Crystal & Space group & Functional & Volume per atom [Å³ per atom] \\
\hline
Mg2Al2Se3Te2 & P-3m1 & r2SCAN+D3(BJ) & 26 \\
Ta$_6$Ru$_5$Rh & C2/m & PET-OMAD-S (machine-learned potential) & 15 \\
Nb$_4$Ag$_3$AuIn$_4$ & Imm2 & PBEsol & 18 \\
NiAgCu$_2$ & R3m & PBEsol & 13 \\
LaYCrN$_4$ & P2$_1$/m & MACE-MPA-0 (machine-learned potential) & 15 \\
Co$_2$Fe & I4/mcm & MACE-MPA-0 (machine-learned potential) & 12 \\
ordered BeSiAs$_{0.5}$P$_{1.5}$ & Pm & r2SCAN & 17 \\
SnSi$_7$GeC & Cm & MACE-MPA-0 (machine-learned potential) & 20 \\
SrAu$_4$CuGa$_2$ & R$\bar{3}$m & PBEsol & 19 \\
Y$_3$PdZn$_3$Si$_2$ & P$\bar{6}$2m & r2SCAN & 19 \\
ordered Cs$_{0.25}$Li$_{0.75}$Ta$_{0.25}$Nb$_{0.75}$S$_3$ & R$\bar{3}$ & r2SCAN & 20 \\
Ta2V2Si4AsP3 & I4mm & HSE06 & 14 \\